Calculated properties

potassium thallium beryllium iodide (KTlBeI₄) [P2₁/m, #11]
functional: r2SCAN+rVV10
electrons per atom (filled shells, K 3p): 6.0
band centre from the valence band top (filled shells, K 3p): -12.79 eV
electrons per atom (filled shells, Tl 6s): 2.0
band centre from the valence band top (filled shells, Tl 6s): -3.86 eV
electrons per atom (filled shells, Tl 6p): 0.9
electrons per atom (filled shells, I 5p): 5.3